Simulation summary

[r²SCAN] a-InGaZnO (In:Ga:Zn = 1:3:6), In atom (neighbours O at 2.09, 2.13, 2.14, 2.23 and 2.26 Å; nearest metal Zn at 3.26 Å; 2.48 Å from the defect) at an O vacancy (charge +1; the missing O was bonded to 1 In, 2 Ga and 1 Zn; nearest metals Ga at 1.7 Å, Zn at 1.9 Å, In at 2.5 Å, Ga at 2.7 Å and Ga at 3.0 Å) (remark: a learned potential made the glass; it may ionize in a larger cell; this form is never the stable one in HSE06): s contribution to the local spin moment in the PAW sphere = 0.015 electrons, l = 1 projected spin population in the atom's PAW augmentation sphere = 0.001 electrons, d contribution to the atomic spin moment inside the PAW sphere = 0.002 electrons
[optB88-vdW//rev-vdW-DF2] Al/Ni-terminated NiAl(110) with an adlayer of N atoms, in-plane cell area 0.94 nm² (remark: not checked against measurements; the surface itself rearranges; at best metastable in rev-vdW-DF2; may be far too high, as forms that rebuild the surface were set aside): E_f per adsorbate at 14.9 nm⁻² (average, referenced to N2(g)) = -0.04 eV
[transition-state theory on rev-vdW-DF2//r2SCAN+rVV10] bare Mo(110), reaction C2H5S* + H2 → EtSH + H* at a full inhibitor layer of ethanethiol (bound by EtSH → C2H5S* + ½ H2; 5.9 per nm²), 1.54 nm² cell, gas at 10 Pa (remark: r2SCAN+rVV10 missed its lab check on layers' densities and losses; a higher saddle may lie on the way; an unconfirmed saddle; with estimated vibrations): log10 of the reactive sticking coefficient at 250 °C = -12.1
[r2SCAN on r2SCAN+rVV10 geometries] hydroxylated α-Al2O3 (0001) facet with bridge-bonded OH at a surface concentration of 15.3/nm², C atom (bonded to 3 H and C; one of 3 alike) of intact adsorbed GaEt3, adsorbed at an areal density of 0.73/nm²: Bader charge on C in the ground state = 0.01 e, C Bader charge (core-hole state, incl. hole charge) = -1.08 e, Bader electrons gained by the adsorbate upon core-hole creation (overestimates the charge transfer) = 0.07, spread of initial-state C 1s binding-energy shifts over like sites (maximum minus minimum) = 0.05 eV